First-principles data

Compound; Symmetry; Case; Theory; Remark; Result; measured
4H-SiC; P6_3mc; Sn_C center, at the 2b Wyckoff position with 4 Si nearest neighbours, average distance 1.88 Å; DD-RSH-CAM; a charge may not be stable; "(3+/2+) charge transition level above the VBM 0.24 eV; (3+/2+) charge transition level below the CBM 3.10 eV"; -
amorphous TiO2 with 4.1 OH per nm²; -; "reaction C4H10O3P* + H2O → BuPO3H2 + OH* at a full inhibitor layer of butylphosphonic acid (bound by BuPO3H2 + OH* → PC4H10O3* + H2O; 3.4 per nm²), 1.46 nm² cell, gas at 10 Pa"; transition-state theory on HSE06-D3(BJ)//r²SCAN+rVV10; "r2SCAN+rVV10 missed its lab check on layers' densities and losses; an unconfirmed saddle; one patch of a glass that a learned potential made; the products lie above the transition state; the saddle covers only an earlier part of the step; the saddle covers only part of the step; the top comes before the co-reactant splits; with estimated vibrations"; "activation energy for reaction out of the adsorbed state from the Arrhenius equation at 250 °C 0.81 eV; log10 of the rate constant from the adsorbed state in s⁻¹ at 250 °C 6.9; log10 of the reaction probability per impingement at T = 250 °C -15.1"; -
Si; -; Zn_Si center, global-minimum configuration found for each charge state; r2SCAN; the spin is unsure; "(0/-) charge transition level above the VBM 0.16 eV; dε(0/-1)/dP, referenced to the VBM -4 meV/GPa; d(EC − ET)/dp, 0/-1 level -14 meV/GPa"; Si (Fd-3m): defect level above the valence band 0.56 eV (for Zn, acceptor, upper of two levels)
Cl-terminated Si(001)-(2×1); -; neutral Sn atom on Si's site, in-plane supercell area 2.36 nm²; RPBE//r²SCAN+rVV10; r2SCAN+rVV10 missed its lab check; "segregation energy from the ninth to the top atomic layer, negative if favourable -0.15 eV; segregation energy from the ninth to the second atomic layer, negative if favourable -0.09 eV; energy of the atom in the third layer between the dimer rows relative to the ninth layer -0.20 eV; E_seg(9→3), site below a dimer row, negative = favourable 0.05 eV; E_seg, 9th → 4th layer, between dimer rows (negative if favorable) -0.18 eV; segregation energy from layer 9 to layer 4 (beneath a dimer row), negative if favorable 0.12 eV"; -
neutral Ti atom interacting with a neutral Sr atom in vacuum; -; lowest-lying electronic state obtained; scalar-relativistic r²SCAN; -; "gap from the lowest to the next electron configuration found with the atoms 1.2 Å apart 1 eV; gap from the lowest to the next electron configuration found with the atoms 1.3 Å apart 0.92 eV; gap from the lowest to the next electron configuration found with the atoms 1.4 Å apart 0.73 eV; gap from the lowest to the next electron configuration found with the atoms 1.5 Å apart 0.58 eV; gap from the lowest to the next electron configuration found with the atoms 1.6 Å apart 0.48 eV; gap from the lowest to the next electron configuration found with the atoms 1.8 Å apart 0.03 eV"; -
aqueous-phase Si–C scission by HF2⁻ in the Si(CH2SiH3)F2-CH2SiH3 cluster model of SiC or SiCO; -; associative attack at 1 molar etchant, with 3 more water molecules included explicitly; ωB97M-V/SMD//B3LYP-D4; this method missed its lab check; "gas-phase electronic energy component of the Gibbs free energy of activation at 25 °C 18.6 kJ mol⁻¹; implicit solvation contribution to the free energy barrier at 25 °C 61.7 kJ mol⁻¹; ZPE part of the Gibbs barrier (25 °C) 2.5 kJ mol⁻¹; thermal enthalpy part of the Gibbs energy barrier at 25 °C 1.2 kJ mol⁻¹; entropic component of the activation free energy (−TΔS, 25 °C) 53.3 kJ mol⁻¹"; -
pseudomorphic Ag on single-layer MoS2; -; film thickness of 2 monolayers; r²SCAN+rVV10; -; "WF 4.55 eV; nearest-neighbor distance from the first layer to substrate S 2.58 Å; atoms-in-molecules (AIM) charge per atom of the first layer 0.09 e; unsigned Hirshfeld spin moment per atom in the outermost layer 0.00 Bohr magnetons; d-band center (εd) of the topmost layer relative to EF -4.18 eV"; -
the gas-phase reaction S(NEtMe)2 → S(NEtMe) + NEtMe; -; -; ωB97M(2)//PBE0-D3(BJ); not checked against measurements; enthalpy of bond dissociation at 298 K 206.0 kJ mol⁻¹; -
In-Zn-O in the amorphous phase (In:Zn at. ratio 1:3); -; "Zn atom (neighbours O at 1.92, 1.94 and 1.96 Å; H at 1.63 Å; nearest metal Zn at 2.85 Å; 1.63 Å from the defect) at interstitial H (charge 0; as H on metal; nearest metals Zn at 1.6 Å, Zn at 1.7 Å, Zn at 2.8 Å, In at 2.9 Å and Zn at 3.4 Å)"; LAK on r²SCAN geometries; "a learned potential made the glass; the structure isn't a minimum in HSE06; this form is never the stable one in HSE06"; "spin-up minus spin-down s-electron count in the atomic PAW sphere -0.014 electrons; atomic p spin population (PAW sphere) -0.012 electrons; d component of the site-projected spin magnetisation (PAW sphere) 0.112 electrons"; -
aqueous half-reaction [Cu(C2H3N3)(H2O)5]²⁺ + e⁻ ⇌ [Cu(C2H3N3)(H2O)2]⁺ + 3 H2O; -; ligand, in any protonation state: 1,2,3-triazole; PBE0-D3(BJ)/SMD//B3LYP-D4 with no outer waters and a literature proton hydration energy; "the same calculation in ωB97M-V/SMD missed its lab check; the method's mean absolute error on like measurements is 0.38 V"; standard potential E° vs. SHE 0.66 V; -
reduced-density amorphous InGaZnO4 (ρ = 4.75 g cm⁻³); -; "Ga atom (bonded to 4 O; 3.33 Å from the defect) at an O vacancy (charge 0; the missing O was bonded to 1 In, 1 Ga and 1 Zn; nearest metals Ga at 1.5 Å, In at 1.9 Å, Zn at 2.2 Å, Ga at 3.3 Å and Ga at 3.4 Å)"; r2SCAN; "not checked against measurements; a learned potential made the glass; with the core hole its sign may differ"; "ΔEB(Ga 1s, initial state) with respect to the pristine-film Ga average -0.22 eV; ΔEB(Ga 1s, initial state) with respect to the same site in the defect-free cell 0.10 eV"; -
interstitial H in amorphous In-Ga-Zn oxide (In:Ga:Zn = 2:2:1); -; mean over samples; HISS; "a learned potential made the glass; not checked against measurements"; +1/-1 charge-state transition level measured downward from the CBM (each charge at its preferred site, non-hydride configurations excluded at -1) -0.48 eV; -
one He atom on free-standing monolayer 1H-MoS2 with two S vacancies, one in each face and as close as they can be; -; at the equilibrium physisorption geometry; r²SCAN+rVV10; -; net spin moment 0.00 Bohr magnetons; -
CH3C(CH)C(CH2)CH3_ads on ruthenium (10-15); -; -; r²SCAN+rVV10//rev-vdW-DF2; the same calculation in rev-vdW-DF2 missed its lab check; formation energy w.r.t. CH4(g) + H2(g) 3.78 eV; -
SOCl2(ads) on β-Si3N4(0001), surface termination 6.0 NH2/nm² + 6.0 NH/nm²; -; molecularly adsorbed at 0.67 per nm²; r²SCAN+rVV10; -; "slab deformation energy 0.04 eV; adsorbate contribution to the deformation energy 0.06 eV; interaction energy of the deformed adsorbate and surface -0.92 eV; nonlocal dispersion contribution to the adsorption energy -0.32 eV; adsorption-induced change in zero-point energy 0.02 eV; harmonic wavenumber of the highest-frequency adsorbate mode 1248 1/cm"; -
monoclinic Ga2O3; -; F_i center, defects of charge -1, no scattering by free electrons or holes, mean over crystal directions; r²SCAN + T-matrix and Boltzmann transport; "this method missed its lab check on dopants that give free carriers; the defect's scattering is probably a little low"; "kL (300 K, defect conc. 1e17 cm⁻³) 18.7 W/(m·K); phonon thermal conductivity at room temperature and a defect density of 1 × 10¹⁸ cm⁻³ 18.7 W/(m·K); lattice thermal conductivity at room temperature for a defect concentration of 1 × 10¹⁹ cm⁻³ 18.4 W/(m·K); phononic thermal conductivity at room temperature with 1 × 10²⁰ defects per cubic centimeter 16.2 W/(m·K); lattice thermal conductivity κL (300 K, 1e21 defects/cm³) 9.90 W/(m·K)"; -
amorphous SiO2 with an OH coverage of 4.1 nm⁻²; -; etch step (*O)3Si(OH) + HF(g) + NH3(g) → (*O)2SiF(OH) + *OH + NH3(g) (HF breaking the Si-O back bond, with NH3 as the proton's relay), Si site with initial Si–O bond lengths of 1.60, 1.63, 1.64 and 1.64 Å, cell area 1.45 nm²; HSE06-D3(BJ)//r²SCAN+rVV10; "r2SCAN+rVV10 missed its lab check on barriers; a higher saddle may lie on the way; one patch of a glass that a learned potential made; one site of one small amorphous model; the saddle covers only a later part of the step; the saddle covers only part of the step; the surface is metastable, as it has a lower form"; reverse activation energy from the adsorbed products 0.58 eV; -
a 6-atom Au cluster on bare wurtzite ZnO(10-10); -; unreacted with the surface; PBEsol; "the same calculation in r2SCAN+rVV10 missed its lab check; a larger cell may hold a lower, longer shape"; energy of the heaped or upright form less the flat-lying form -0.28 eV; -
wet-etch reaction in which aqueous OH⁻ breaks the Si-Si bond of silicon modeled as a Si(SiH3)(OH)2-SiH3 cluster; -; associative attack at 1 molar etchant, with 3 more water molecules included explicitly; ωB97M-V/SMD//B3LYP-D4; "this method missed its lab check; the change with temperature is unreliable"; "overall free-energy barrier ΔG‡ (80 °C, largest climb from the reactants or any earlier minimum) 45.4 kJ mol⁻¹; per-bond log10 TST rate (rate in s⁻¹) for 1 M etchant at T = 80 °C 6.2"; -
reaction Al(CH3CH(CH3)O)(N(CH3)2)* → Al(CH3CH(CH3)O)* + N(CH3)2* on Al-terminated γ-TiAl(110); -; -; optB88-vdW//rev-vdW-DF2; this method puts whole depositions too far uphill; ΔE of reaction with adsorbates at infinite separation 0.60 eV; -
amorphous multicomponent oxide with In, Ga and Zn cations in a mole ratio of 1:3:2; -; "O atom (bonded to 1 Ga and 2 Zn; 2.00 Å from the defect) at interstitial H (charge +1; as a hydroxyl; nearest metals Ga at 2.5 Å, In at 2.6 Å, Zn at 2.7 Å, Ga at 2.9 Å and Ga at 3.3 Å)"; HSE06 on r²SCAN geometries; "such values missed their lab check; a learned potential made the glass"; C_Q(¹⁷O) 3.40 MHz; -
elementary step SiH4* → SiH3* + H* over Co/Si-terminated CoSi(100) with 20.5 Co adatoms per nm²; -; slab cell with a surface area of 1.17 nm²; harmonic transition-state theory on RPBE//rev-vdW-DF2; the barrier may be too low, as DFT didn't follow the whole path; common logarithm of the reaction probability per molecule striking the surface from the gas at 300 °C 0.0; -
otherwise H-terminated Ge(110); -; reaction PH3(g) → PH2* + H* (dissociative adsorption) at two bonded surface atoms (bare Ge and bare Ge), in-plane supercell area 1.36 nm²; transition-state theory on rev-vdW-DF2//r²SCAN+rVV10; r2SCAN+rVV10 missed its lab check on barriers; "log₁₀ of the rate of crossing the barrier from the gas, per free site, in s⁻¹, at p = 1 Torr and T = 300 °C 0.2; log₁₀ of the rate of crossing the barrier from the gas, per free site, in s⁻¹, at p = 1 Torr and T = 400 °C 0.5; log₁₀ of the rate of crossing the barrier from the gas, per free site, in s⁻¹, at p = 1 Torr and T = 500 °C 0.7; log10 of the rate coefficient in s⁻¹ for crossing the barrier out of the adsorbed state at 300 °C 5.2; log10 of the rate coefficient in s⁻¹ for crossing the barrier out of the adsorbed state at 400 °C 6.3; log10 of the rate coefficient in s⁻¹ for crossing the barrier out of the adsorbed state at 500 °C 7.0"; -
isobutene adsorbed on bare Cu(111); -; molecularly adsorbed at 1.14 per nm²; r²SCAN+rVV10; -; "min. d(C–Cu), adsorbate C to surface Cu 2.35 Å; largest change in carbon-carbon bond length on adsorption 0.026 Å"; -
dissociation of adsorbed HF into F* and H* on Mo(110) at a F precoverage of 7.1 nm⁻²; -; slab cell with a surface area of 1.12 nm²; harmonic transition-state theory on RPBE//rev-vdW-DF2; any barrier to entering the layer is left out; log10 of the reactive sticking probability at 300 °C, assuming no blocking by the layer -7.9; -
W-O cleavage by aqueous HO2⁻ (O-O bond preserved) in a WO2(OH)-OWO2OH cluster representing WO3; -; 3 additional explicit waters, etchant concentration 1 mol/L, via initial coordination of the entering group to the metal; LC-ωPBE-D3(BJ)/SMD//B3LYP-D4; "this method missed its lab check; rough, as its top isn't a saddle; the metal has fewer neighbors than in many solids, so may react far more easily than its film; the metal may hold too few waters; ωB97M-V's barriers on metals are below measured ones; forms with a further bridge, which can be much lower, were left out"; "overall free-energy barrier ΔG‡ (25 °C, largest climb from the reactants or any earlier minimum) 30.1 kJ mol⁻¹; per-bond log10 TST rate (rate in s⁻¹) for 1 M etchant at T = 25 °C 7.5"; -
amorphous multicomponent oxide with In, Ga and Zn cations in a mole ratio of 10:1:1; -; "In atom (neighbours O at 2.04, 2.06, 2.07 and 2.08 Å; nearest metal Ga at 2.93 Å; 2.25 Å from the defect) at an O vacancy (charge +1; the missing O was bonded to 3 In; nearest metals In at 2.0 Å, In at 2.2 Å, In at 2.3 Å, In at 3.1 Å and In at 3.6 Å)"; HSE06 on r²SCAN geometries; "not checked against measurements; a learned potential made the glass; it may ionize in a larger cell; this method's Ga and In couplings were 30 to 70% too small in two measured radicals; the isotropic part lacks core polarization; this form is never the stable one in HSE06"; "A_iso(¹¹⁵In) 379 MHz; ¹¹⁵In hyperfine coupling tensor principal component (smallest in magnitude) 357 MHz; middle eigenvalue of the In-115 hyperfine matrix (ordered by magnitude) 361 MHz; ¹¹⁵In hyperfine coupling tensor principal component (largest in magnitude) 419 MHz"; -
amorphous multicomponent oxide with In, Ga and Zn cations in a mole ratio of 1:4:1; -; "Ga atom (neighbours O at 1.83, 1.86 and 1.96 Å; H at 2.20 Å; nearest metal Ga at 3.01 Å; 1.87 Å from the defect) with the most spin in its sphere at an O vacancy holding two H (charge +1; as H2; the missing O was bonded to 3 Ga; nearest metals Ga at 1.9 Å, Ga at 2.4 Å, Ga at 2.8 Å, Ga at 3.0 Å and Ga at 3.2 Å)"; HSE06 on r²SCAN geometries; "not checked against measurements; a learned potential made the glass; this method's Ga and In couplings were 30 to 70% too small in two measured radicals; the isotropic part lacks core polarization; this form is never the stable one in HSE06"; "Fermi contact term of the ⁶⁹Ga nucleus 3538 MHz; ⁶⁹Ga hyperfine tensor eigenvalue closest to zero 3453 MHz; intermediate-magnitude principal value of the ⁶⁹Ga hyperfine tensor 3454 MHz; ⁶⁹Ga hyperfine principal value (largest in magnitude) 3706 MHz"; -
regular Si-Si bond with added 2 F near the interface of SiO2 on Si(001); -; in the amorphous SiO2, 0.2 Å away from interface 2; HSE06; "one site in one model; shallow levels aren't counted"; equilibrium charge state for any Fermi level position in the Si gap 0.00 e; -
rupture of the Ge–H bond of the Ge model cluster GeH(GeH3)2–H by HF(aq); -; 1 M etchant, +3 explicit H2O, direct reaction, no adduct formed; ωB97M-V/SMD//B3LYP-D4; "this method missed its lab check; ωB97M-V's barriers for Ge and SiGe are far above those from measured etch rates"; "gas-phase electronic energy component of the Gibbs free energy of activation at 25 °C 128.7 kJ mol⁻¹; implicit solvation contribution to the free energy barrier at 25 °C -27.6 kJ mol⁻¹; ZPE part of the Gibbs barrier (25 °C) -5.3 kJ mol⁻¹; thermal enthalpy part of the Gibbs energy barrier at 25 °C 1.5 kJ mol⁻¹; entropic component of the activation free energy (−TΔS, 25 °C) 48.1 kJ mol⁻¹"; -
the aqueous cleavage of the Si-Si bond of SiH2(OH)-SiH(SiH3)2 (a cluster model of silicon) by HF; -; 3 further explicit waters, etchant at 1 mol/L, associative path; ωB97M-V/SMD//B3LYP-D4; this method missed its lab check; "overall free-energy barrier ΔG‡ (25 °C, largest climb from the reactants or any earlier minimum) 64.8 kJ mol⁻¹; per-bond log10 TST rate (rate in s⁻¹) for 1 M etchant at T = 25 °C 1.4; log_10 of the per-bond second-order Eyring rate constant (M⁻¹ s⁻¹) at 25 °C in the dilute limit 1.4"; -
second intermediate in the aqueous cleavage of the Si-O bond of Si(OH)3-OAs(OH)2 (a cluster model of arsenic-doped oxide) by water; -; "3 further explicit waters, in pure water, associative path; at this point: adduct"; ωB97M-V/SMD//B3LYP-D4; -; "Si-O WBO (bond to leaving group) 0.55; intrinsic atomic orbital (IAO) charge on the Si center 1.84 e; IAO charge on the leaving O -0.96 e"; -